BaRh2Bi2 in I4/mmm
functional: r2SCAN+rVV10
energy of formation: -0.47 eV per atom